crystal; symmetry; method; bare conduction-electron plasma energy E_p [eV]; minimum principal-axis bare plasma energy ħω_p,min [eV]; lowest volume plasmon energy E_p [eV]; LSPR quality factor −ε′/ε″ (λ = 633 nm); fraction of incident sunlight absorbed by an opaque specimen [%]; luminous transmittance of a 10 nm thick film [%]
Ir2InGa2; I4/mmm; r2SCAN; 4.14; 2.01; 16.89; 0.09; 44; 27